{"compound": "monoclinic HfO2", "space_group": "P21/c", "system": "F on O's site next to Mg on Hf's site", "method": "HSE06 hybrid DFT", "remark": "the host may rearrange around F_O–Mg_Hf(+1)", "metastable transition level above valence band (+1/0) [eV]": 1.40, "metastable transition level below conduction band (+1/0) [eV]": 4.29}